DFT (PBEsol) gives Y2O3 (P-4m2) a ρ of 4.896 g/cm3, an average nearest-neighbour interatomic distance of 2.250 Å, a lattice parameter a of 3.740 Å, a lattice constant c of 5.475 Å and an average distance from the Y site to its 6 nearest neighbors of 2.283 Å. Experimentally, Y2O3 (cubic, Mn2O3 type, Ia-3) has a density of 5.01 g/cm³ (X-ray cell dimensions). DFT (PBE) predicts that NbHf3N4 (No. 221) has a ρ of 12.41 g/cm3, an average nearest-neighbour interatomic distance of 2.254 Å, a lattice parameter a of 4.507 Å and an average distance from the Nb site to its 6 nearest neighbors of 2.254 Å. DFT (PBEsol) gives VCsBr3 (No. 194) a ρ of 4.560 g/cm3, an average nearest-neighbour interatomic distance of 2.831 Å, a lattice parameter a of 7.463 Å, a lattice constant c of 6.396 Å and an average distance from the V site to its 8 nearest neighbors of 2.754 Å. Experiment gives it a = 7.56, c = 6.32 Å (CsNiCl3 type). DFT (PBEsol) predicts that wurtzite mercury sulfide has a ρ of 7.564 g/cm3, an average nearest-neighbour interatomic distance of 2.547 Å, a lattice parameter a of 4.167 Å, a lattice constant c of 6.795 Å and an average distance from the S site to its 4 nearest neighbors of 2.550 Å. When HgS (red, P3121) is measured, the density is 8.09 g/cm³ (298 K).